DFT results

Task: estimate the B3LYP-D4/C-PCM with no outer waters result for aqueous [Sb(C3H2O4)(OH)(H2O)] (seesaw, singlet, ligand bound by 2 carboxyl O; ligand, in any protonation state: malonate).
Answer: min. Sb–O bond length (ligand carboxyl O) 2.084 Å, longest Sb–O(carboxyl) bond length 2.120 Å, Sb–OH bond length 1.998 Å and Sb–OH2 bond length 2.467 Å